[LDA] H4CdZnO4 [P2/m, #10], two-dimensional (2D) nanosheet, 1L (remark: doubtful: it includes the strain energy of another functional's geometry): formation energy per atom = -1.28 eV atom⁻¹
[PBEsol] wurtzite cadmium monoxide: formation energy per atom = -1.01 eV atom⁻¹ [lab value: CdO (monteponite, Fm-3m): formation enthalpy = -258.2 kJ/mol]
[LDA] wolframite indium orthotantalate (remark: doubtful: it includes the strain energy of another functional's geometry): formation energy per atom = -2.73 eV atom⁻¹
[PET-OMat-S (machine-learned potential)] LuAl3 intermetallic [P63/mmc, #194]: formation energy per atom = -0.36 eV atom⁻¹